First-principles data

SCAN+rVV10 predicts that tetragonal Ni3Ca2As4 in No. 99 has a DOS within ~0.4 eV of E_F of 0.516 states/eV per atom. optB88-vdW predicts that cubic IrFeTiHf in No. 216 has a DOS within ~0.4 eV of E_F of 0.677 states/eV per atom, a spin polarization near the Fermi level of 39.13 % and a highest spin magnetic moment among all atomic sites of 1.212 Bohr magnetons. HISS gives the (100) surface of NiPS in P21/c (11.0 Å film) a DOS within ~0.2 eV of E_F of 0.434 states/eV per atom. LDA predicts that orthorhombic GaAl5Pt8Ca4Si2 in No. 35 (dopants far apart) has a DOS within ~0.4 eV of E_F of 0.477 states/eV per atom. PBEsol predicts that Y2PtN2 in I4/mmm has a DOS within ~0.4 eV of E_F of 0.180 states/eV per atom. HSE06 gives a (001) slab of orthorhombic ZrCuNaTe3 in No. 62 (10.8 Å thick film) a mean nearest-neighbor separation of 2.765 Å, a distance between the top and bottom atomic planes of the slab of 10.05 Å and a smallest interatomic separation of 2.516 Å. r2SCAN gives a neutral H_i center in trigonal IrLa2 in No. 164 (supercell of 27 atoms, under lanthanum-rich conditions) an E_f of -0.7 eV. r2SCAN+rVV10 predicts that a (101) slab of tetragonal Sn4NiIr in No. 123 (14.5 Å thick film) has a surface energy σ of 0.9 J/m^2.